{"compound": "InGaAs2", "system": "knocked-on gallium atom, ZB with CuAu ordering, 4 As nearest neighbours, 144-atom cell, 0 K, PKA direction [0.32 -1 -0.62], 23° off the nearest-neighbour bond, straight-line miss distance 1.0 Å at the As atom 2.3 Å ahead, single run at 24.8 eV", "method": "HSE06 on r2SCAN geometries", "remark": "not checked against measurements", "potential energy over the perfect crystal's (at the trajectory's highest frame) [eV]": 20.57}